With revPBE, we obtain for CsPbI<sub>2</sub>Br [#123] (remark: doubtful: it includes the strain energy of another functional's geometry) an energy relative to the Pmmm phase of -34.89 meV atom⁻¹.
With PBEsol, we obtain for PdRh<sub>3</sub> [#221] an average volume per atom of 13.8 Å³ per atom.
Calculations on Ga<sub>2</sub>AsP [#8] (+1% [001] uniaxial strain) with HSE06@PBE yield a calculated band gap of 1.85 eV. Experimentally, unstrained GaP0.5As0.5 (alloy, F-43m) has a band gap of 2.05 eV.
Calculations on Mg<sub>3</sub>P<sub>2</sub> [#164] with WC yield a calculated band gap of 1.15 eV. Experimentally, Mg3P2 (Ia-3) has a band gap of 1.6 eV (approximate value).
Calculations on NiSnSe [#198] (in the PtSnSe lattice) with RPBE yield an electronic DOS in a window of about ±0.4 eV centered on the Fermi energy of 0.483 states/eV per atom.
Calculations on BaCaTi<sub>2</sub>O<sub>6</sub> [#123] (+6.75% [110]/[001] shear strain) with PBEsol yield an average nearest-neighbor distance of 2.070 Å, a shortest O–neighbor distance in the first coordination shell of 1.898 Å and a longest O–neighbour distance in the first coordination sphere of 2.016 Å.
With PBE, we obtain for VTaCSi [#160] ((0001) in-plane biaxial strain of +2.4%) a unit-cell edge length a of 3.113 Å, a unit-cell parameter c of 18.97 Å, a ρ of 8.510 g/cc, an average nearest-neighbor distance of 2.241 Å, a shortest Ta–neighbor distance in the first coordination shell of 2.180 Å and a longest Ta–neighbour distance in the first coordination sphere of 2.180 Å.
With MACE-MPA-0 (machine-learned potential), we obtain for BaCaNb<sub>2</sub>O<sub>6</sub> [#44] an average volume per atom of 13.5 Å³ per atom.